First-principles data

r2SCAN meta-GGA gives Cu3(PO4)2 in P-1, #2 a mean discharge potential against lithium with a lower cut-off of 1.5 V of 3.29 V, a Li storage capacity down to 1.5 V of 423 mAh/g, a ΔV/V0 after Li uptake to a lower cutoff of 1.5 V of 32 % and a proportion of total capacity available from complete Cu reduction of 100 %.